Computed values

compound & case & functional & remark & shortest P-Co distance from the solute [Å] & shortest P-Si distance from the solute [Å] & Bader charge of the P solute [e] & Hirshfeld magnetic moment of the P solute [μB] & Voronoi volume of the P solute [Å³] \\
\hline
P_Si at the CoSi$_2$(111)/3C-SiC(111) coincidence interface with Si termination on both sides & most energetically favourable site, 1 impurity atom per 1.10 nm², cell matching 9:13, misorientation 13.9°, strain on SiC 1.5%/1.5% & DFT-r2SCAN & an idealized interface, with no sites tried inside the SiC & 2.21 & 2.31 & -0.85 & 0.00 & 14.3 \\